Simulation summary

Crystal & Space group & System & Functional & Remark & Effective mass of electrons [m_0] \\
\hline
K2MnS2 & Ibam & -0.75% uniaxial strain along [100] & r²SCAN & doubtful & 3.26 \\
C$_4$H$_8$N$_{10}$O$_8$ & #2 & P = 3 GPa & r2SCAN+rVV10 & doubtful & 4.04 \\
C18H10Cl2 & P-1 & - & rVV10 & doubtful & 4.19 \\
Bi4 Cs1 K2 Rb1 Sr4 & #107 & (001) plane strained biaxially by +1.6%, remaining dimensions unchanged & GLLB-SC & - & 0.21 \\
zirconium trisulfide & #63 & uniaxial [001] strain of +1.5%, laterally clamped & r2SCAN+D3(BJ) & - & 0.82 \\
Cu1 Ga1 O6 Ti2 & #146 & (10$\bar{1}$0) plane strained biaxially by -2.4% & PBEsol & doubtful & 2.49 \\
ilmenite-type ZnSnO3 & R-3 & - & PBEsol & - & 0.19 \\
silicon tetrachloride & #217 & - & r2SCAN+D3(BJ) & - & 0.78 \\
HfO2 & Pmn21 & +2.25% shear strain between [100] and [010] & TASK & - & 1.11 \\
Zn2TiO4 & P4322 & +0.75% biaxial strain in the (001) plane & r²SCAN & - & 1.68 \\
cesium hydride & #221 & (111) plane strained biaxially by +3% & PBEsol & - & 0.39 \\
thallium gallium telluride & #40 & - & LDA & - & 0.47 \\